Computed values

compound; symmetry; system; measured; functional; remark; result
Mg4Zn3O7; R3m; -; -; rigid-ion Morse (force field); -; incompressibility 177 GPa
wurtzite boron phosphide; -; -0.5% (0001) biaxial strain; unstrained BP (adamantine, F-43m): band gap = 2.0 eV (300 K); SCAN; -; theoretical VBM–CBM gap 1.16 eV
Al3Ga2BN6; Cm; -; -; SevenNet-0 (machine-learned potential); -; minimum optical phonon frequency ω_min at the Γ point (imaginary modes negative) -254.1 cm⁻¹
B2 NiAl; Pm-3m; -; bulk modulus = 166 GPa; DFT-r2SCAN; -; incompressibility 185 GPa
intermetallic BaCaMn2Bi4; P4mm; -1% (100) biaxial strain; -; DFT-PBEsol; not the ground state; net magnetic moment μ 0.95 μ_B/atom
barium lead hafnium oxide (BaPbHf2O6); I-42m; -; -; DFT-PBE; -; "theoretical density 9.134 g/cc; mean nearest-neighbour (NN) spacing 2.232 Å; unit-cell parameter a 5.881 Å; c 8.383 Å; ⟨dNN⟩ (Pb site, 12-fold coordination) 2.951 Å"
intermetallic Ta2W2Mo3; C2/m; -; -; BLYP; doubtful: it includes the strain energy of another functional's geometry; E_f -0.08 eV per atom
TiWCN; R3m; -; -; PET-OMAD-S (machine-learned potential); -; incompressibility 292 GPa
GeSi3; Cm; -; -; DFT (LDA); doubtful: it includes the strain energy of another functional's geometry; E_f 0.01 eV per atom
cobalt iridium silicide (Co3Ir2Si10); R-3m; (010)-plane biaxial strain: -2.4%, cell clamped out of plane; -; DFT-PBEsol; -; theoretical VBM–CBM gap 0.00 eV
ZnSiN2 (zinc silicon nitride); R3m; -; -; WC; -; harmonic average of the effective mass of holes over crystal directions 0.573 m_0
Ge2Si; C2/m; 2 GPa; -; DFT (LDA); without LO-TO splitting; highest Γ-point phonon frequency 485 cm⁻¹
aluminum lutetium oxide (AlLuO3); P3m1; -; -; GW (G0W0@PBE); doubtful: the result may have an error that comes from the set-up or the analysis; theoretical lowest direct bandgap 2.180 eV
TiSiO4 (titanium orthosilicate); I-4; -; -; optB88-vdW; doubtful: it relaxed to a cell whose proportions differ from the given one's by over 8%; "single-crystal elastic constant C13 10.15 GPa; single-crystal elastic constant C33 53.22 GPa; single-crystal elastic constant C44 4.20 GPa; Hill-averaged Poisson ratio 0.192; longitudinal sound velocity vl (polycrystalline) 3.395 km/s; transverse elastic wave velocity in the polycrystal 2.095 km/s"
intermetallic CaMg4Mn; P-6m2; -; -; DFT-PBEsol; -; theoretical VBM–CBM gap 0.00 eV
magnesium zinc oxide (Mg2ZnO3); P-3m1; +1% uniaxial deformation along [0001]; -; mBJ; -; harmonic average of the effective mass of holes over crystal directions 1.387 m_0